First-principles data

* solid C8H24GeN4O4 (SMILES CN(C)[O][Ge]([O]N(C)C)([O]N(C)C)[O]N(C)C), molecular crystal, space group P-1, 2 formula units per primitive cell: rev-vdW-DF2 mean Ge-O bond length 1.800 Å, shortest intermolecular O-H contact 2.37 Å, shortest intermolecular N-H contact 2.70 Å, shortest intermolecular C-H contact 2.82 Å